Compound & System & Method & Remark & Result \\
\hline
polar orthorhombic (Pca21) HfO2 with Y on 6.25% of the cation sites and compensating vacancies on 1.56% of the O sites & (111) film at -1% biaxial strain, one quasi-random Hf30Y2O63 cell, single domain, axis 1 the long one and 3 along the polarization as counted from fluorite & r2SCAN meta-GGA & not checked against measurements & elastic modulus C44 92 GPa; elastic modulus C55 86 GPa; elastic modulus C66 126 GPa \\
the gas-phase dissociation CCl2 → CCl + Cl & - & r2SCAN-D4//ωB97X-D3(BJ) & not checked against measurements & bond dissociation energy (BDE) at 0 K 3.35 eV \\
SiO2 on Si(110) & Si atom (bonded to 4 Si at 2.36 to 2.64 Å; 2.1 Å from the defect's centre; 6.9 Å into the Si from the interface) at a Si vacancy (charge -2; 6.7 Å into the Si from the interface) in a stack & HSE06 ΔSCF & atoms' shifts narrowly missed their lab check; one small model of the interface; the frozen core made Si's shifts 12% too large in test molecules & BE(Si 2p) − mean BE(Si 2p inside defect-free Si) -1.00 eV \\
monoclinic P21/c HfO$_2$ co-doped with Mg (6.25%) and Ta (12.5%) on the cation sublattice & cell and ions relaxed to zero stress, single Hf$_{26}$Ta$_4$Mg$_2$O$_{64}$ SQS cell & GGA-PBEsol & not checked against measurements & smallest of the three pseudocubic lattice parameters 5.073 Å; intermediate pseudocubic lattice parameter 5.152 Å; long-axis lattice parameter of the pseudocubic cell 5.253 Å \\
bare (100) face of TiN & reaction [C4H10O3Si]H* + MoO2Cl2 → [C4H10O3Si]MoOCl2(OH)* at a full inhibitor layer of butyltrihydroxysilane (bound by Si(nBu)(OH)3 → SiC4H11O3* + ½ H2; 5.6 per nm²), in-plane cell area 1.78 nm² & r2SCAN+rVV10 & - & Bader charge on the reacting H atom in the transition state 0.61 e; Bader charge on the reacting Mo atom in the transition state 2.26 e \\
the reaction Al(CH3)F* → Al(CH3)* + F* on Ru(0001) & - & r2SCAN+rVV10//rev-vdW-DF2 & this method puts whole depositions too far uphill & reaction energy relative to isolated adsorbed species, without coadsorbate interactions 0.95 eV \\
antipolar orthorhombic (Pbca) ZrO2 with Sc on 6.25% of the cation sites and Ta on 6.25% of the cation sites & stress-free, one quasi-random Zr28Sc2Ta2O64 cell & GGA-PBEsol & not checked against measurements & smallest of the three pseudocubic lattice parameters 5.006 Å; intermediate pseudocubic lattice parameter 5.059 Å; long-axis lattice parameter of the pseudocubic cell 5.234 Å \\
monoclinic hafnium dioxide & Sc incorporated on the Hf sublattice neighboring H in an interstitial position, total magnetic moment 1 μB for q = -1 and 0 μB for q = -2 & DD-r2SCAN + one-dimensional multiphonon theory with HSE06 coupling & one charge is never the lowest (negative U); the pair isn't bound at some charges; one vibration describes it poorly; the carrier changes its orbital on the way; from an extrapolated curve; such values missed their lab check badly, and real capture can be far faster & direct NMP electron capture cross section, 300 K, charge state -1 3.2e-16 cm² \\
the gas-phase ligand exchange WCl5 + SiH2Cl2 → WHCl4 + SiHCl3 & - & PW6B95-D3(BJ)//ωB97X-D3(BJ) & not checked against measurements; strong spin-orbit coupling is left out & ΔH$_{rxn}$ at 298 K -5.1 kJ/mol \\
electron-induced heterolysis RhCl(OH) → RhCl⁺ + OH⁻ in the gas phase & - & r2SCAN-D4//ωB97X-D3(BJ) & not checked against measurements & thermochemical threshold E$_{th}$(0 K) 10.37 eV \\
stack of MoS2, WS2 and WS2 (bottom to top) in AbA BcB AbA stacking & site order bottom to top, uppercase = anion, coherently strained layers & HSE06 on r2SCAN+rVV10 geometries & not checked against measurements & computed electronic band gap 1.40 eV \\
gas-phase reaction SbCl2(OSiMe3) → SbCl2 + OSiMe3 & - & ωB97M(2)//PBE0-D3(BJ) & not checked against measurements & bond dissociation enthalpy, ΔH_298 384.8 kJ/mol \\